Computed values

Q: What does r²SCAN give for a Zn atom (bonded to 4 O; 3.27 Å from the defect) at interstitial H (charge -1; as a hydroxyl; nearest metals Zn at 2.3 Å, Ga at 2.4 Å, Zn at 2.9 Å, Ga at 2.9 Å and Ga at 3.1 Å) in a-Ga-Zn-O (cation ratio Ga:Zn = 2:1) (remark: such values missed their lab check; a learned potential made the glass; metals trap two of the electrons; includes a lasting rearrangement of the glass)?
A: The ⁶⁷Zn NQCC (C_Q) is -11.3 MHz and the EFG asymmetry parameter η is 0.87.

Task: estimate the HISS + transition-state theory with r2SCAN prefactors result for interstitial hydrogen in amorphous indium tin zinc oxide (In:Sn:Zn = 4:1:1) (independent structural model 1 with 150 atoms) (remark: a learned potential made the glass; the activation energy is too high, to judge by measurements on In-Ga-Zn oxides).
Answer: log₁₀(D / cm² s⁻¹) in charge state +1 at 100 °C -18.0, log₁₀(D / cm² s⁻¹) in charge state +1 at 200 °C -14.3, log₁₀(D / cm² s⁻¹) in charge state +1 at 300 °C -12.0 and log₁₀(D / cm² s⁻¹) in charge state +1 at 400 °C -10.4

Q: What does DD-r2SCAN give for Ga on Si's site next to interstitial H in 4H-SiC [P63mc] (on the quasi-cubic site of Si, net spin 1 μB at charge -1 and 0 μB at charge -2) (remark: one charge is never the lowest (negative U); the pair isn't bound at some charges; from an extrapolated curve; such barriers missed their lab check, and real ones can be far lower)?
A: The classical barrier to hole trapping by the defect in charge state -2, from configuration-coordinate curves is 0.82 eV.

Q: What does r²SCAN give for H_i near the SiO2/GaN(1-100) interface (2.9 Å deep in the amorphous SiO2 measured from interface #2, number of bonds: 1 to O for charge +1 e, 2 to Ga for charge -1 e) (remark: one site in one model; its depth differs with its charge; the same calculation in HSE06 missed its lab check)?
A: The U_eff (q = 0) is -2.60 eV.

Task: estimate the r2SCAN+rVV10 result for one B atom on free-standing monolayer 1H-WS2 with one S vacancy in the upper face (where it lands from below) (remark: bonds of the sheet break open).
Answer: net spin magnetic moment μs 1 μ_B

Task: estimate the rev-vdW-DF2 result for the reaction Al(CH3CH(CH2)CH3)2(CH3O)* → Al(CH3CH(CH2)CH3)2* + CH3O* on Al-terminated D023-ZrAl3(110) (remark: this method puts whole depositions too far uphill).
Answer: energy of reaction with all species adsorbed separately 0.07 eV

Task: estimate the HSE06 ΔSCF on r2SCAN geometries result for an In atom (with a share of the trapped electrons; neighbours O at 2.16, 2.18, 2.18 and 2.29 Å; nearest metal Zn at 2.65 Å; 2.1 Å from the defect) at an O vacancy holding one H (charge -1; as H on metal; the missing O was bonded to 1 In and 3 Zn; nearest metals Zn at 1.6 Å, Zn at 1.9 Å, In at 2.1 Å, Zn at 2.5 Å and Zn at 3.1 Å) in amorphous In-Zn oxide (In:Zn = 1:5) (remark: not checked against measurements; a learned potential made the glass; it may ionize in a larger cell; metals trap two of the electrons, and in HSE06 such forms are almost never as stable as charge +1; without the cell's charged background, about 0.2 eV higher per unit of positive charge).
Answer: In 3d chemical shift in binding energy, referenced to the average of all In sites in the defect-free film -0.71 eV

Q: What does r2SCAN on r2SCAN+rVV10 geometries give for a Cl atom (in Cl5Si2; bonded to Si, and to Hf of the surface) of reacted Si2Cl6 (split into Cl5FSi2 (with F from the slab, on Hf) and Cl (on Hf)) on amorphous HfO2 with 6.7 F per nm² (coverage 0.84 per nm²) (remark: one small patch, and a learned potential made the glass; the surface is metastable, as it has a lower form; other products may be lower)?
A: The Bader effective charge of chlorine in the ground state is -0.73 e, the Bader charge on Cl in the core-hole state, including the charge of the hole is 0.00 e and the number of electrons gained by the adsorbate on core-hole formation from Bader analysis, which overestimates the charge transfer is 0.11.

Task: estimate the rev-vdW-DF2 result for TiO(CH3CH(CH3)O)2* on N/Ti-terminated TiN(100).
Answer: total net Bader charge summed over the adsorbate atoms -0.54 e, work-function difference between the surface with and without the adsorbate, one adsorbate per 1.34 nm² -0.33 eV and wavenumber of the stiffest harmonic adsorbate mode 3012 cm-1

Task: estimate the ωB97M-V/C-PCM//B3LYP-D4 result for the aqueous oxidation of the Ge-Si bond of GeH(SiH3)(OH)-SiH3 (a cluster model of SiGe) by H2O2 with HCl (3 further explicit waters, etchant at 1 mol/L, its parts already together, multistep oxidation) (remark: this method missed its lab check; ωB97M-V's barriers for Ge and SiGe are far above those from measured etch rates).
Answer: Gibbs free energy of activation ΔG‡ at 25 °C for the greatest climb from the reactants or any previously reached minimum 87.2 kJ/mol and base-10 logarithm of the per-bond Eyring rate in s⁻¹ at 25 °C and a pre-associated etchant concentration of 1 mol L⁻¹ -2.5

Q: What does PBEsol ΔSCF on HSE06 geometries give for an O atom (bonded to 1 Zn at 2.06 Å and 3 In at 2.12 to 2.18 Å; 5.3 Å from the defect's centre; 4.7 Å into the amorphous InGaZnO4 from the other interface) at an O vacancy (charge +2; 6.3 Å into the amorphous InGaZnO4 from the interface) in a stack of non-crystalline HfO2 layer over a non-crystalline InGaZnO4 underlayer (remark: atoms' shifts narrowly missed their lab check; one small model of the interface; includes a wider rearrangement of the stack; atoms move off their sites)?
A: The O 1s core-electron binding energy shift (ΔCEBE), zeroed at the interior average of the amorphous InGaZnO4 film without the defect is 0.26 eV, the initial-state (IS) core-level shift ΔEIS of O 1s, with the mean binding energy inside the defect-free amorphous InGaZnO4 taken as zero is 0.43 eV and the core-hole relaxation contribution to the O 1s chemical shift vs. the defect-free a-InGaZnO4 interior average is -0.17 eV.

Q: What does r2SCAN+rVV10 on rev-vdW-DF2 geometries give for an ordered monolayer of the sulfonic acid C10H5F17O3S (R-SO3H → RSO3* + H*, R = 1H,1H,2H,2H-perfluorodecyl, H* on a surface anion) on adsorbate-free rutile-type TiO2(110) (surface density 2.09 molecules per nm², 2 in each cell) (remark: this kind of calculation missed its lab check; sensitive to the slab's thickness; such changes were mostly too negative)?
A: The work function change upon coating (vacuum level shift, no band bending) is -0.07 eV.